compound, space group, system, functional, result
trigonal ordered Cd0.5Zn0.5Se0.875Te0.125, P3m1, -, PBEsol, calculated band gap 0.0 eV
Ti2AlN, P63/mmc, -0.75% biaxial strain in the (11-20) plane, r2SCAN, out-of-plane strain ε⊥ for the (11-20) orientation 0.384 %
orthorhombic HfZr4In, Cmmm, -, PBEsol, cell volume per atom 22 Å^3/atom
perovskite TlMnF3, -, uniaxial strain ε = -1% along [001], HSE06, total magnetic moment per atom 0.0 μ_B/atom